DFT results

| crystal | symmetry | method | calculated smallest direct band-gap energy E_g,dir [eV] |
|---|---|---|---|
| LuSc3O6 | Ibca, orthorhombic | DFT (r2SCAN) | 4.40 |
| Mn2Ga2O5 | P63/mmc, hexagonal | r2SCAN+U | 0.57 |